a free-standing (011) film of 8 cation layers cut from polar orthorhombic (Pca21) HfO2 (polar axis c, with 3 × (O replaced by 2 F) on each face per 37 Å² cell) was studied in one-shot HSE06 on r2SCAN+rVV10 orbitals and geometries (remark: not checked against measurements; the k-mesh can miss a band edge), where its EA (positive polar face) equals 3.66 eV. Nb on Ge's site in rutile GeO2 in P42/mnm (net spin 0 μB at charge +1 and 1 μB at charge 0) was studied in HISS, where its mass-weighted displacement ΔQ between charge states +1 and 0 equals 1.06 amu^½ Å and its peak atomic displacement for the +1/0 charge-state pair equals 0.07 Å. Within PBEsol ΔSCF on r2SCAN+rVV10 geometries, a C atom (bonded to N and 3 C; C-N 1.50 Å, C-C 1.53 Å) of intact adsorbed W(NtBu)2(NMe2)2 on bare β-Si3N4(0001) (coverage 0.67 per nm²) (remark: not checked against measurements; the surface is metastable, as it has a lower form; partly dissociated, with a bond stretched by over 18%) is found to have a core-level C 1s binding-energy shift (relative to C bonded to N and 3 C in gaseous W(NtBu)2(NMe2)2) of 0.43 eV. Within r2SCAN with a full core hole, an O atom (of a hydroxyl; neighbours Ga at 1.92 Å (which has 4 O), Zn at 2.01 Å (4 O), Zn at 2.18 Å (4 O); H at 0.985 Å; 0.98 Å from the defect) at interstitial H (charge +1; as a hydroxyl; nearest metals Ga at 2.4 Å, Zn at 2.5 Å, Ga at 2.7 Å, Ga at 2.8 Å and Zn at 2.8 Å) in amorphous oxide of Ga and Zn in the atomic ratio 2:1 (1 eV broadening, energies calibrated against the measured ZnO peak) (remark: such values missed their lab check; a learned potential made the glass) is found to have an E_onset (O K-edge, σ = 0.25 Mb) of 534.38 eV, a center of gravity of the O K-edge absorption from 528 to 548 eV of 539.74 eV and an E_peak of the O K-edge absorption (single peak) of 537.8 eV. Within rev-vdW-DF2, AlH3I on θ-CuAl2(101), Al/Cu termination is found to have a Bader charge on the adsorbate (net) of -0.77 e, an adsorbate-induced work function change, one adsorbate per 1.41 nm² of 0.07 eV and a highest harmonic vibrational frequency of the adsorbate of 1889 1/cm. An O atom (neighbours Ga at 1.88 Å (which has 5 O), Ga at 1.91 Å (5 O), Ga at 1.95 Å (5 O)) in amorphous In-Ga oxide (In:Ga = 1:5) (defect-free, quenched sample 8, 1 eV broadening, energy scale calibrated to ZnO's measured peak) was studied in r2SCAN with half a core hole (remark: such values missed their lab check; a learned potential made the glass), where its E_onset (O K-edge, σ = 0.25 Mb) equals 532.43 eV, its center of gravity of the O K-edge absorption from 528 to 548 eV equals 539.62 eV, its position of the 1st of 3 absorption peaks at the O K edge equals 534.6 eV, its position of the 2nd of 3 oxygen K-edge absorption peaks equals 539.1 eV and its O K-edge absorption peak energy (3rd of 3 peaks) equals 542.8 eV. Within PBEsol ΔSCF on r2SCAN+rVV10 geometries, an N atom (in C4H13N2OSi; bonded to 2 C and Si; one of 2 alike) of the adsorbed product of the step O-SiH(NMe2)2* + H2O2 → O-Si(NMe2)2(OH)* + H2O (earlier: SiH(NMe2)3 binds at O-H and loses NMe2 as HNMe2) on α-cristobalite SiO2(101) surface with 4.9 single silanol groups per nm² (coverage 0.61 × 10¹⁴ cm⁻²) (remark: not checked against measurements; the product may have lower forms) is found to have a N 1s BE shift relative to N coordinated to 2 C and one Si in tris(dimethylamino)silane (TDMAS) vapor of 0.51 eV. the reaction chd* → cyclo[CH2CHCHCHCHCH]* + H* on Rh(111) precovered with 1.9 (MeCp) per nm² (1.57 nm² cell, chd: 1,3-cyclohexadiene) was studied in optB88-vdW//rev-vdW-DF2 (remark: the same calculation in rev-vdW-DF2 missed its lab check on clean surfaces' barriers; the saddle is mainly another motion than the bond's breaking; the clean surface's cell may differ in width; the clean surface's value is doubtful), where its ΔETS relative to the clean surface (gas-phase reference for both) equals 0.28 eV. Within RPBE, trivalent Ge center back-bonded to two Ge atoms and one O atom near the Ge(001)/SiO2 interface (0.6 Å into the Ge from interface 1, total charge 0, reaction: Ge• + HF → Ge-F + H) (remark: one path at one site in one model; not checked against measurements) is found to have a total-energy change from separated reactants to separated products of 1.48 eV. Within r2SCAN-D4//ωB97X-D3(BJ), the gas-phase abstraction Nb((CH3)3CN)(N(CH3)2)3 + CH3 → Nb((CH3)3CN)(CH3NCH2)(N(CH3)2)2 + CH4 (remark: the same calculation in ωB97M-V missed its lab check on activation energies) is found to have a Δ‡H at 298 K (doublet PES, referenced to separated reactants) of 15.5 kJ mol⁻¹. Within rev-vdW-DF2, the band of the bend of GeH bonded to three Si (2 modes per cell) at the reacting site after the step O-H* + SiMe3(NMe2) → O-SiMe3* + HNMe2 on Si0.5Ge0.5(100) bearing OH at the Si end and H at the Ge end of each dimer, zigzagging along the dimer row (1.2 nm² per periodic cell) (remark: not checked against measurements; one random arrangement of the alloy; the product may have lower forms) is found to have an infrared intensity I⊥ (per cell, field perpendicular to the surface plane) of 0.9 km/mol. A surface Al atom (bonded to 9 Al, and to Co of the adsorbate; 0.2 Å above the adsorbate-free surface's top heavy atom; one of 3 alike) beside intact adsorbed CoCp(CO)2 on adsorbate-free Al(111) (coverage 0.91 × 10¹⁴ cm⁻²) was studied in r2SCAN ΔSCF on r2SCAN+rVV10 geometries (remark: its lab check passed, but had no case like this; partly dissociated, with a bond stretched by over 18%), where its Al 2p3/2 core-level binding energy (CLBE, Fermi-level reference, aligned to one measured peak) equals 72.60 eV, its Al 2p3/2 binding energy shift relative to the substrate peak equals -0.05 eV, its Al 2p3/2 core-level shift excluding final-state screening, relative to the same line of the substrate equals -0.05 eV and its screening component of the substrate-referenced aluminum 2p3/2 binding-energy shift equals 0.00 eV.